- TiRuCoGe (titanium ruthenium cobalt germanide) (#216): PET-OMat-S (machine-learned potential) speed of sound (longitudinal, polycrystalline) 5.346 km/s, S-wave velocity of the polycrystalline material 2.102 km/s, Debye temperature (elastic) 298.3 K